Computed values

| Crystal | Symmetry | Case | Functional | Result |
|---|---|---|---|---|
| tetragonal FePt12In3 | No. 123 | - | PBEsol | c13 196.7 GPa; c33 308.8 GPa; c44 94.95 GPa; largest atomic spin magnetic moment 3.342 Bohr magnetons; isotropic Poisson ratio (VRH) 0.353; longitudinal wave velocity of the polycrystalline aggregate 4.293 km s⁻¹ |
| tetragonal Mg2TiPb | No. 123 | - | PBEsol | c13 35.21 GPa; c33 117.4 GPa; c44 49.77 GPa; isotropic Poisson ratio (VRH) 0.230; longitudinal wave velocity of the polycrystalline aggregate 4.470 km s⁻¹; aggregate shear-wave velocity VS 2.648 km s⁻¹ |
| LiSbSe2 | R-3m | - | PBEsol | c13 25.16 GPa; c33 61.56 GPa; c44 24.53 GPa; isotropic Poisson ratio (VRH) 0.246; longitudinal wave velocity of the polycrystalline aggregate 3.851 km s⁻¹; aggregate shear-wave velocity VS 2.235 km s⁻¹ |
| rhombohedral ZnAlPSe | No. 160 | - | WC | c13 40.19 GPa; c33 140.1 GPa; c44 32.46 GPa; isotropic Poisson ratio (VRH) 0.282; longitudinal wave velocity of the polycrystalline aggregate 5.641 km s⁻¹; aggregate shear-wave velocity VS 3.107 km s⁻¹ |
| hexagonal CsSrSb | No. 194 | - | PBEsol | c13 13.96 GPa; c33 35.75 GPa; c44 22.24 GPa; isotropic Poisson ratio (VRH) 0.209; longitudinal wave velocity of the polycrystalline aggregate 3.122 km s⁻¹; aggregate shear-wave velocity VS 1.894 km s⁻¹ |
| trigonal SrPb2Te3 | No. 164 | - | LDA | c13 36.82 GPa; c33 66.06 GPa; c44 42.20 GPa; isotropic Poisson ratio (VRH) 0.267; longitudinal wave velocity of the polycrystalline aggregate 3.300 km s⁻¹; aggregate shear-wave velocity VS 1.860 km s⁻¹ |
| tetragonal RbCdCl2Br | No. 123 | - | BLYP | c13 15.04 GPa; c33 43.53 GPa; c44 8.88 GPa; isotropic Poisson ratio (VRH) 0.306; longitudinal wave velocity of the polycrystalline aggregate 3.427 km s⁻¹; aggregate shear-wave velocity VS 1.813 km s⁻¹ |
| tetragonal Gd4BiSbN4 | No. 123 | in the Gd4BiSbO4 lattice | PBEsol | c13 44.95 GPa; c33 51.18 GPa; c44 19.26 GPa; largest atomic spin magnetic moment 6.698 Bohr magnetons; isotropic Poisson ratio (VRH) 0.336; longitudinal wave velocity of the polycrystalline aggregate 3.070 km s⁻¹ |
| rhombohedral CsCoS2 | No. 160 | - | PBEsol | c13 34.87 GPa; c33 127.1 GPa; c44 33.63 GPa; isotropic Poisson ratio (VRH) 0.257; longitudinal wave velocity of the polycrystalline aggregate 4.896 km s⁻¹; aggregate shear-wave velocity VS 2.799 km s⁻¹ |
| tetragonal Fe2CoPt2Ni | No. 99 | - | r2SCAN | c13 165.4 GPa; c33 287.3 GPa; c44 110.3 GPa; largest atomic spin magnetic moment 3.243 Bohr magnetons; isotropic Poisson ratio (VRH) 0.313; longitudinal wave velocity of the polycrystalline aggregate 4.972 km s⁻¹ |
| SrScS2 | R-3m | - | HSE06 | c13 51.74 GPa; c33 136.8 GPa; c44 65.91 GPa; isotropic Poisson ratio (VRH) 0.228; longitudinal wave velocity of the polycrystalline aggregate 6.171 km s⁻¹; aggregate shear-wave velocity VS 3.663 km s⁻¹ |
| rhombohedral LuAuO2 | No. 166 | - | r2SCAN | c13 106.7 GPa; c33 326.8 GPa; c44 9.51 GPa; isotropic Poisson ratio (VRH) 0.390 |
| tetragonal ZrTaCoSi2 | No. 119 | - | PBEsol | c13 129.9 GPa; c33 290.2 GPa; c44 40.13 GPa; largest atomic spin magnetic moment 1.025 Bohr magnetons; isotropic Poisson ratio (VRH) 0.361; longitudinal wave velocity of the polycrystalline aggregate 5.426 km s⁻¹ |
| Mn2Mo3Pt2Ni3 | P4/mmm | on the lattice of Mn2Fe3Pt2Ni3 | PBEsol | c13 271.8 GPa; c33 438.2 GPa; c44 202.6 GPa; largest atomic spin magnetic moment 2.755 Bohr magnetons; isotropic Poisson ratio (VRH) 0.307; longitudinal wave velocity of the polycrystalline aggregate 5.902 km s⁻¹ |
| hexagonal PtGe | No. 194 | - | PBEsol | c13 117.1 GPa; c33 363.9 GPa; c44 59.08 GPa; isotropic Poisson ratio (VRH) 0.371; longitudinal wave velocity of the polycrystalline aggregate 4.223 km s⁻¹; aggregate shear-wave velocity VS 1.913 km s⁻¹ |
| NiAs-type ScTe | - | - | PBEsol | c13 67.66 GPa; c33 110.6 GPa; c44 69.77 GPa; isotropic Poisson ratio (VRH) 0.282; longitudinal wave velocity of the polycrystalline aggregate 4.515 km s⁻¹; aggregate shear-wave velocity VS 2.488 km s⁻¹ |